Calculated properties

Task: estimate the HSE06 on r2SCAN geometries result for an In atom (neighbours O at 2.03, 2.09, 2.14, 2.19 and 2.34 Å; H at 2.29 Å; nearest metal Ga at 2.99 Å; 2.29 Å from the defect) at interstitial H (charge 0; as H on metal; nearest metals In at 2.3 Å, Ga at 3.1 Å, In at 3.1 Å, Zn at 3.2 Å and In at 3.2 Å) in low-density a-InGaZnO₄ (ρ = 5.24 g/cm³) (remark: a learned potential made the glass; this form is never the stable one in HSE06).
Answer: net s spin on the atom (in its PAW sphere) -0.008 electrons, net p spin on the atom (in its PAW sphere) 0.001 electrons and net d spin on the atom (in its PAW sphere) 0.011 electrons